Calculated properties

MgZn7Se8 (F-43m), Y on Zn's site, an ordered alloy, on the 4b site with 4 Se neighbours at a mean 2.47 Å by DFT-r2SCAN -> Bader charge of the Y atom (defect charge +1) 1.94 e
YF3(010) with one added YF3 unit, added Y atom (originally bonded to 6 F) carrying 2 CH3 (the surface has 2 F fewer), 1.66 nm² cell by r²SCAN+rVV10 -> Bader charge of the Y atom 2.23 e, total Bader charge of the ligands -1.34 e, outward displacement of the Y atom 0.04 Å, length of the Y atom's shortest bond to the surface 2.12 Å, number of the Y atom's remaining bonds to the surface 4
MgZnO₂ (magnesium zinc oxide) (Pmc2₁), Y_Zn defect, ordered phase of the alloy by DFT-r2SCAN -> Bader charge of the Y atom (defect charge +1) 2.15 e